{"compound": "LiNSr", "space_group": "Pnma, no. 62", "method": "r2SCAN meta-GGA", "mean Bader charge (Li) [e]": 0.84, "mean Bader charge (Sr) [e]": 1.34, "mean Bader charge (N) [e]": -2.19}
{"compound": "Mn6Rh5Pt", "space_group": "Cmmm", "method": "r2SCAN meta-GGA", "mean Bader basin volume (Mn) [Å³]": 10.4, "mean Bader basin volume (Rh) [Å³]": 17.6, "mean Bader basin volume (Pt) [Å³]": 20.0}
{"compound": "AtCl4Fr", "space_group": "C2/c, no. 15", "method": "r2SCAN+rVV10", "field gradient Vzz (Fr) [×10²¹ V/m²]": 10.8, "field gradient's asymmetry (Fr)": 0.57, "field gradient Vzz (At) [×10²¹ V/m²]": -397, "field gradient's asymmetry (At)": 0.02}
{"compound": "Hf2Co2Ga", "space_group": "Immm", "method": "r2SCAN meta-GGA", "bulk modulus [GPa]": 156}
{"compound": "GeLaNi2", "space_group": "R-3m, no. 166", "method": "r2SCAN meta-GGA", "plasma frequency [eV]": 4.82, "rms Fermi velocity [×10⁵ m/s]": 5.25, "resistivity times mean free path [×10⁻¹⁶ Ω m²]": 12.2, "lowest plasma frequency [eV]": 3.07, "highest plasma frequency [eV]": 5.49, "resistivity times mean free path along best axis [×10⁻¹⁶ Ω m²]": 9.45}
{"compound": "AgCaCuLa", "space_group": "F-43m, no. 216", "method": "r2SCAN meta-GGA", "interband ε2 (3 eV)": 7.3, "interband ε2 (5 eV)": 7.7}
{"compound": "CaCuP2", "space_group": "Cmcm", "method": "r2SCAN meta-GGA", "volume [Å³/atom]": 17.4}
{"compound": "Ce2K2Se6Sn", "space_group": "C2/m, no. 12", "method": "r2SCAN+rVV10", "mean Bader basin volume (K) [Å³]": 22.4, "mean Bader basin volume (Ce) [Å³]": 19.8, "mean Bader basin volume (Sn) [Å³]": 23.5, "mean Bader basin volume (Se) [Å³]": 39.6}
{"compound": "Al4Ba2IrPt", "space_group": "Amm2, no. 38", "method": "r2SCAN meta-GGA", "remark": "metallic, and in good metals electrons carry most of the heat", "bulk over shear modulus": 2.04, "longitudinal sound speed [km/s]": 3.98, "transverse sound speed [km/s]": 2.17, "mean sound speed [km/s]": 2.42, "Debye temperature [K]": 249, "minimum lattice thermal conductivity [W/(m K)]": 0.55}
{"compound": "NbV4W5", "space_group": "P4/mmm, no. 123", "method": "r2SCAN meta-GGA", "resistivity times mean free path along worst axis [×10⁻¹⁶ Ω m²]": 10.2}
{"compound": "HNpO6Sr2", "space_group": "P1, no. 1", "method": "r2SCAN meta-GGA", "volume [Å³/atom]": 14.7}
{"compound": "At6Fr2Nb", "space_group": "I4/mmm, no. 139", "method": "r2SCAN+rVV10 shifted to the HSE06 gap", "refractive index at 589 nm (across c)": 3.45, "refractive index at 589 nm (along c)": 4.40}
{"compound": "IrLa2O7Rb2", "space_group": "R-3c, no. 167", "method": "HSE06 hybrid DFT", "computed band gap [eV]": 2.23}
{"compound": "AgPdZn14", "space_group": "P4/mmm, no. 123", "method": "r2SCAN meta-GGA", "states at the Fermi level [per eV per atom]": 0.28}
{"compound": "Nb2V3Ni", "space_group": "P63/mmc", "method": "r2SCAN meta-GGA", "states at the Fermi level [per eV per atom]": 1.09}
{"compound": "CaLaY2", "space_group": "P4mm, no. 99", "method": "r2SCAN meta-GGA", "remark": "metallic, and in good metals electrons carry most of the heat", "bulk over shear modulus": 1.52, "longitudinal sound speed [km/s]": 3.67, "transverse sound speed [km/s]": 2.17, "mean sound speed [km/s]": 2.40, "Debye temperature [K]": 215, "minimum lattice thermal conductivity [W/(m K)]": 0.40}
{"compound": "C17H12Cl2FeO", "space_group": "P-1", "method": "r2SCAN+rVV10", "electrons per atom (filled shells, Fe 3d)": 6.7, "band centre from the valence band top (filled shells, Fe 3d) [eV]": -0.59, "electrons per atom (filled shells, H 1s)": 0.7, "band centre from the valence band top (filled shells, H 1s) [eV]": -6.86, "electrons per atom (filled shells, C 2p)": 2.8, "band centre from the valence band top (filled shells, C 2p) [eV]": -5.44}
{"compound": "IrSe6V2", "space_group": "P-1, no. 2", "method": "r2SCAN+rVV10", "computed band gap with spin-orbit coupling [eV]": 0.00}
{"compound": "AsBi3O7", "space_group": "P-1, no. 2", "method": "r2SCAN meta-GGA", "mean Bader charge (Bi) [e]": 1.96, "mean Bader charge (As) [e]": 2.85, "mean Bader charge (O) [e]": -1.25}
{"compound": "As2Cs3O8Sr", "space_group": "C2/m, no. 12", "method": "r2SCAN meta-GGA", "energy above hull [meV/atom]": 55, "cohesive energy [eV/atom]": 4.23, "density [g/cm³]": 4.61}
{"compound": "Li3AgSe2", "space_group": "Ibam", "method": "HSE06 hybrid DFT", "computed band gap [eV]": 3.15}
{"compound": "MoIr", "space_group": "P4/mmm", "method": "r2SCAN meta-GGA", "mean Bader charge (Mo) [e]": 0.87, "mean Bader charge (Ir) [e]": -0.87}
{"compound": "CuRhTi4", "space_group": "P4/mmm, no. 123", "method": "r2SCAN meta-GGA", "field gradient Vzz (Rh) [×10²¹ V/m²]": 0.83, "field gradient's asymmetry (Rh)": 0.00, "field gradient Vzz (Cu) [×10²¹ V/m²]": -4.55, "field gradient's asymmetry (Cu)": 0.00, "quadrupole coupling size (Cu) [MHz]": 24.2, "highest NQR line (Cu) [MHz]": 12.1}
{"compound": "F4K2O2Pu", "space_group": "C2/m, no. 12", "method": "r2SCAN shifted to the HSE06 gap", "onset of direct absorption at 1 per μm [eV]": 4.02, "computed onset above band gap [eV]": 0.08, "onset of direct absorption at 10 per μm [eV]": 6.19, "direct absorption at 589 nm [per μm]": 0.00, "efficiency of an ideal solar cell 0.5 μm thick by direct absorption [%]": 0.0}